Computed values

B3-type AlN with La at 8.33% cation-site occupancy (stress-free, Al44La4N48 SQS supercell, one configuration) was studied in r²SCAN+rVV10 (remark: not checked against measurements), where its energy relative to the wurtzite phase equals 13.0 meV per formula unit.
Within harmonic transition-state theory on r²SCAN+rVV10//rev-vdW-DF2, the reaction Al(CH3CH(CH2)CH3)2Cl* → Al(CH3CH(CH2)CH3)Cl* + CH3CH(CH2)CH3* on Al-terminated RuAl(100) (remark: the same calculation in rev-vdW-DF2 missed its lab check on barriers) is found to have a log10 of the forward rate constant in s⁻¹ (200 °C) of 1.4, a log10 of the forward rate constant in s⁻¹ (300 °C) of 3.4, a log10 of the forward rate constant in s⁻¹ (400 °C) of 4.9, a log10 of the backward rate constant in s⁻¹ (300 °C, per site at unit coverages) of 7.0 and a log10 of the reaction probability per collision from the gas (300 °C) of 0.0.
a Si dangling bond backed by two O and one Si near the SiO2/Si(110) interface (1.4 Å into the amorphous SiO2 from interface 1, total charge 0, reaction: Si-H + H2O → Si-OH + H2) was studied in RPBE (remark: one path at one site in one model; the products have a lower arrangement; not checked against measurements), where its reverse barrier equals 1.48 eV and its reaction energy (final less initial state) equals 0.19 eV.
Within r²SCAN+rVV10, the reaction Si-O + H2O → Si-OH + H-O of one molecule with one Si-O bond in amorphous-phase SiO2 (transition state for attack on a representative 1.63 Å Si–O bond, attacked Si coordinated by 4 O, leaving O by 2 Si at 126° to that bond) (remark: a learned potential made the glass) is found to have an imaginary wavenumber with the rest of the glass held still of 556 cm-1, a distance from the attacked Si to the leaving O of 1.85 Å, a distance from the attacked Si to the molecule's O of 1.79 Å, a distance from the molecule's O to the transferred H of 1.34 Å and a distance from the leaving O to the transferred H of 1.09 Å.
the reaction BHOC(CH3)(CHC(CH3)(O))* → acac* + BH* on Mo(111) (acac: acetylacetonate) was studied in optB88-vdW//rev-vdW-DF2 (remark: not checked against measurements), where its reaction energy (each species adsorbed separately) equals -0.26 eV.
Within r²SCAN + Boltzmann transport with electron-phonon scattering, L12 TiPd3 (Pm-3m) (remark: this method missed its lab check; may not be converged) is found to have a phonon-limited resistivity at 295 K of 12.8 μΩ cm and an electron mean free path at 295 K, as ρλ over the phonon-limited resistivity of 24.5 nm.
A Ga atom (bonded to 5 O at 1.83 to 2.11 Å) in InGaZnO4 in a low-density amorphous state at 5.53 g/cm³ (sample 2, generated by quenching, no defect introduced) was studied in r²SCAN with semicore states (remark: such values missed their lab check; a learned potential made the glass), where its quadrupole coupling C_Q of ⁷¹Ga equals 22.7 MHz.
monoclinic (P21/c) HfO2 with uncompensated vacancies on 6.25% of the O sites (stress-free, Hf32O60 cell) was studied in r²SCAN+rVV10, where its monoclinic angle equals 99.0 degrees and its volume per cation site equals 33.93 Å³.